Computed values

[r2SCAN+U] Cr₂OCl₂ (Fddd, no. 70): electron effective mass along b = 3.1 m_e, electron effective mass along c = 3.2 m_e, electron effective mass along [100] = 4.6 m_e
[r2SCAN meta-GGA] cesium pentaborate (CsB₅O₈) (Pnma, no. 62): E_f = -2.6 eV atom⁻¹
[r2SCAN+rVV10] C18H28FeN14O2Se2 (P-1): average Fe Bader charge = 1.35 e, average C Bader charge = 0.63 e, average O Bader charge = -1.23 e, average N Bader charge = -1.03 e, average H Bader charge = 0.16 e, average Se Bader charge = -0.07 e
[r2SCAN meta-GGA] TiPd₂Cu (I4/mmm, no. 139): real part of the dielectric constant at a wavelength of 633 nm = 1.5, imaginary part of the dielectric function at 633 nm = 28